Calculated properties

TaNbCo<sub>3</sub>Ru (space group P2/m), superlattice, 1/1 stacking by GGA-PBEsol => mean distance from Ta to its 16 nearest neighbours 2.838 Å, mean distance from Nb to its 16 nearest neighbours 2.841 Å